{"compound": "Co2BaCN", "space_group": "Fmmm, no. 69", "system": "(001) biaxial strain, ε = -3%", "method": "PBEsol", "maximum distance from Ba to its first-shell neighbors [angstrom]": 3.258, "ε_zz (z normal to the (001) plane) [%]": 2.149}
{"compound": "Ti3SrBa2O9", "space_group": "Cmmm, no. 65", "method": "r²SCAN", "maximum distance from Ba to its first-shell neighbors [angstrom]": 2.857}
{"compound": "BaSi", "space_group": "Cmcm", "system": "-3% biaxial strain in the (001) plane", "method": "PBEsol", "maximum distance from Ba to its first-shell neighbors [angstrom]": 4.146, "ε_zz (z normal to the (001) plane) [%]": 1.402}
{"compound": "perovskite ZrBaS3", "space_group": "Pnma, no. 62", "system": "(010) biaxial strain, ε = -1.5%", "method": "PBE", "maximum distance from Ba to its first-shell neighbors [angstrom]": 3.437, "ε_zz (z normal to the (010) plane) [%]": 1.121}
{"compound": "YBa2Cu3O7", "space_group": "Pmmm", "system": "-1% uniaxial strain along [100]", "method": "PBEsol", "maximum distance from Ba to its first-shell neighbors [angstrom]": 3.006, "mean transverse normal strain [%]": 0.373}
{"compound": "Sn2ZrBa3O9", "space_group": "Cmmm, no. 65", "method": "PBE", "maximum distance from Ba to its first-shell neighbors [angstrom]": 2.998}
{"compound": "PbAu2BaO4", "space_group": "C2/m, no. 12", "system": "(001) biaxial strain, ε = -1.5%", "method": "PBE", "maximum distance from Ba to its first-shell neighbors [angstrom]": 2.771, "ε_zz (z normal to the (001) plane) [%]": 1.530}
{"compound": "Ba4P2FCl", "space_group": "C2/m, no. 12", "system": "(010) biaxial strain, ε = -0.5%", "method": "PBEsol", "maximum distance from Ba to its first-shell neighbors [angstrom]": 3.261, "ε_zz (z normal to the (010) plane) [%]": 0.342}
{"compound": "Zr2PbBaO6", "space_group": "Pmm2, no. 25", "system": "under uniaxial strain of +1% in the [010] direction", "method": "PBEsol", "maximum distance from Ba to its first-shell neighbors [angstrom]": 3.145, "mean transverse normal strain [%]": -0.238}
{"compound": "TiZrSrBaO6", "space_group": "Pmm2, no. 25", "system": "under uniaxial strain of +1.5% in the [001] direction", "method": "PBE", "maximum distance from Ba to its first-shell neighbors [angstrom]": 3.074, "mean transverse normal strain [%]": -0.309}
{"compound": "Ti2PbBaO6", "space_group": "Pmm2, no. 25", "system": "(001) biaxial strain, ε = -3%", "method": "PBEsol", "maximum distance from Ba to its first-shell neighbors [angstrom]": 3.199, "ε_zz (z normal to the (001) plane) [%]": 9.307}
{"compound": "BaPbSn2O6", "space_group": "Amm2", "system": "+2% biaxial strain in the (001) plane", "method": "PBE", "maximum distance from Ba to its first-shell neighbors [angstrom]": 3.076, "ε_zz (z normal to the (001) plane) [%]": -1.216}
{"compound": "Nb2FeAlBa4O12", "space_group": "Amm2, no. 38", "system": "under uniaxial strain of +3% in the [010] direction", "method": "PBE", "remark": "doubtful", "maximum distance from Ba to its first-shell neighbors [angstrom]": 3.047}
{"compound": "orthorhombic perovskite TiBaO3", "system": "(010) biaxial strain, ε = -4.5%", "method": "PBE", "maximum distance from Ba to its first-shell neighbors [angstrom]": 2.972, "ε_zz (z normal to the (010) plane) [%]": 2.246}
{"compound": "BaPO3", "space_group": "P2_1/c, no. 14", "system": "under uniaxial strain of +3% in the [100] direction", "method": "PBEsol", "maximum distance from Ba to its first-shell neighbors [angstrom]": 2.972, "mean transverse normal strain [%]": -0.978}
{"compound": "BaN2", "space_group": "C2/c", "system": "-2.4% uniaxial strain along [100]", "method": "r²SCAN", "maximum distance from Ba to its first-shell neighbors [angstrom]": 3.055, "mean transverse normal strain [%]": 0.841}